Calculated properties

Ge(100)-(2×1), with one H on each dimer atom, etch step (*Ge)2(*GeH)GeH + HCl(g) → (*Ge)2(*GeH)GeCl + H2(g) (HCl replacing H), 1.28 nm² cell by r2SCAN+rVV10 => ZPE correction to Ea (adsorbed state → TS) -0.04 eV, vibrational zero-point correction to the saddle-point energy relative to the infinitely separated reactants -0.01 eV, zero-point contribution to the adsorption energy of the reactant 0.03 eV, ZPE correction to the reaction energy (separated reactants → separated products) -0.08 eV
Ta_Mo substitutional defect at the (112) symmetric [1-10]-tilt grain boundary in C11b MoSi2, area per solute atom of 0.82 nm² by DFT (PBEsol) (remark: not checked against measurements) => Rice-Wang change in work of separation per solute atom, solute at its most stable site on either fracture surface (negative if embrittling) 0.49 eV
Be2Ta3 (space group P4/mbm, no. 127) by RPBE + Boltzmann transport (remark: the same calculation in r2SCAN missed its lab check; the phonons aren't converged; the mean free path is too short for Boltzmann transport to be reliable) => electron mean free path λ along a at 295 K, from the ρλ product and the phonon-limited resistivity 2.96 nm, electron mean free path λ along c at 295 K, from the ρλ product and the phonon-limited resistivity 3.13 nm, a-axis electron mean free path at 295 K (current-weighted average) 3.30 nm, current-weighted electron MFP along c at 295 K 3.52 nm
argutite (GeO2), interstitial manganese, at the lowest point of the migration energy curve by HSE06 hybrid DFT (remark: not checked against measurements) => defect relaxation volume in charge state +3 at EF = E_VBM 20.3 Å³, ΔV_rel (q = +3, EF = EC) 45.6 Å³
the gas-phase reaction CH3CH(CH3)OH → CH3CHCH2 + H2O by CCSD(T)//PBE0-D3(BJ) (remark: not checked against measurements) => heat of reaction, ΔH, at 298 K 51.3 kJ/mol
amorphous InGaZnO4 (cooled at 270 K/ps), In atom (bonded to 5 O; to 6 O without the defect; 2.62 Å from the defect) at an O vacancy (charge +2; the missing O was bonded to 1 In, 1 Ga and 1 Zn; nearest metals In at 2.6 Å, Zn at 2.7 Å, Zn at 2.8 Å, Ga at 2.9 Å and In at 3.1 Å) by r2SCAN meta-GGA (remark: such values missed their lab check, which had only other elements; a learned potential made the glass; includes a lasting rearrangement of the glass) => ¹¹⁵In quadrupolar coupling constant C_Q 304 MHz, EFG asymmetry parameter η 0.40
Ru (space group P63/mmc, no. 194), uniaxial tension along [0001] superimposed on a constant hydrostatic pressure of 8 GPa, other stress components relaxed, stress and strain relative to the hydrostatic state by r2SCAN meta-GGA (remark: past the first instability in r2SCAN) => ε_trans along [2-1-10] at ε_axial = +25% -4.1 %
isolated neutral Mo–In atom pair, lowest electronic state identified by scalar-relativistic r2SCAN => HOMO eigenvalue at an interatomic distance of 1.4 Å -4.01 eV, HOMO eigenvalue at an interatomic distance of 1.5 Å -4.52 eV, HOMO eigenvalue at an interatomic distance of 1.6 Å -4.40 eV, HOMO eigenvalue at an interatomic distance of 1.8 Å -4.03 eV, HOMO eigenvalue at an interatomic distance of 2 Å -4.12 eV, HOMO eigenvalue at an interatomic distance of 2.2 Å -3.78 eV
Si2H6 on the (0001) face of hydroxylated hexagonal La2O3 with 10.0 OH/nm², non-dissociative adsorption, θ = 0.83 nm⁻² by r2SCAN+rVV10 (remark: one of several forms of this termination; the surface is metastable, as it has a lower form) => surface preparation energy (distortion to the adsorption geometry) 0.02 eV, adsorbate deformation energy 0.01 eV, E_int between the deformed adsorbate and surface -0.58 eV, dispersion component of the adsorption energy from the nonlocal correlation functional -0.31 eV
bare CoSi2(111), ending in a Si-Co-Si trilayer, N atom (bonded to 2 C and Si, and to Si of the surface; one of 2 alike) of intact adsorbed SiMe2(NMe2)2, coverage 0.91 per nm² by r2SCAN+rVV10 => smallest bond length d(N–C) 1.49 Å, largest bonded N–C distance 1.50 Å, N-Si bond distance 1.83 Å, r(N_ads–Si_surf) 2.11 Å, height above the topmost non-hydrogen atom of the adsorbate-free surface 2.1 Å
gaseous BMe2(O2CH)⁺, doublet, cation of: (formato)dimethylborane by ωB97X-D3(BJ) => B partial atomic charge (Hirshfeld) 0.27 e, sum of Hirshfeld atomic charges within each CH3 ligand 0.25 e, Hirshfeld charge on the formato ligand 0.24 e, Hirshfeld spin density on B 0.20, Hirshfeld spin on each CH₃ ligand 0.38, Hirshfeld spin population on the formato ligand 0.04
C11b WSi2(110) / 4 atomic planes of rock-salt TiN(001) / C11b WSi2(110) junction, bottom/middle/top, surface cell ratio 6:12:6, ε_max = 2.3%, in-plane rotation of close-packed rows between adjacent crystals 3° (lower interface), 3° (upper interface) by r2SCAN + Landauer transport (remark: this method missed its lab check on sharp joins of pure metals; an idealized interface; sensitive to the cell, as the crystal has few channels) => specific resistance 9.68 fΩ m², mean electron reflectance 55.9 %, area-normalised Landauer conductance, G/A 0.05771 ×10¹⁵ S/m²
isolated neutral In–Tl atom pair, lowest electronic state identified by scalar-relativistic r2SCAN => HOMO eigenvalue at an interatomic distance of 0.4 Å -2.97 eV, HOMO eigenvalue at an interatomic distance of 0.45 Å -5.23 eV, HOMO eigenvalue at an interatomic distance of 0.5 Å -5.97 eV, HOMO eigenvalue at an interatomic distance of 0.6 Å -2.51 eV, HOMO eigenvalue at an interatomic distance of 0.7 Å -4.04 eV, HOMO eigenvalue at an interatomic distance of 0.8 Å -5.33 eV
Ni(CO)4/NiAl(110) adsorption system (Al/Ni-terminated, 12.8 Al/nm² preadsorbed), 0.94 nm² surface supercell by RPBE//rev-vdW-DF2 (remark: the same calculation in rev-vdW-DF2 missed its lab check on clean surfaces; the surface itself rearranges; an adsorbed state may be short-lived) => binding energy to the surface (negative if bound) 0.61 eV
first intermediate in the aqueous cleavage of the Si-H bond of Si(OH)2F-H by OH⁻, 3 further explicit waters, etchant at 1 mol/L, associative path; at this point: adduct by B3LYP-D4/C-PCM => distance between the central Si and the leaving H 1.487 Å
Al2NiSc (space group Cmcm) by DFT (PBEsol) (remark: not checked against measurements) => aa component of the squared intraband plasma frequency, (ħω_p,aa)² 22.0 eV², square of the intraband plasma energy along the b axis 15.0 eV², square of the intraband plasma energy along the c axis 9.12 eV²